DFT results

We ran r²SCAN+rVV10 on CaSr5S6 (C2/m) and found that its field gradient Vzz (Ca) is -0.081 ×10²¹ V/m², its field gradient's asymmetry (Ca) is 0.57, its quadrupole coupling size (Ca) is 0.080 MHz and its highest NQR line (Ca) is 0.017 MHz. We ran r²SCAN+rVV10 on C12H11CdN5O6 (P-1) and found that its field gradient Vzz (Cd) is -6.23 ×10²¹ V/m² and its field gradient's asymmetry (Cd) is 0.22. When CsK2OsO4 (I-4m2) is calculated with r2SCAN, the field gradient Vzz (Cs) is 5.81 ×10²¹ V/m², the field gradient's asymmetry (Cs) is 0.23, the quadrupole coupling size (Cs) is 0.482 MHz, the highest NQR line (Cs) is 0.103 MHz, the field gradient Vzz (O) is 10.0 ×10²¹ V/m² and the field gradient's asymmetry (O) is 0.21. We ran r²SCAN+rVV10 on Cs2SnBr2F4 (I4/mmm) and found that its field gradient Vzz (Br) is 33.3 ×10²¹ V/m², its field gradient's asymmetry (Br) is 0.00, its quadrupole coupling size (Br) is 249 MHz, its highest NQR line (Br) is 124 MHz, its field gradient Vzz (F) is 10.4 ×10²¹ V/m² and its field gradient's asymmetry (F) is 0.12.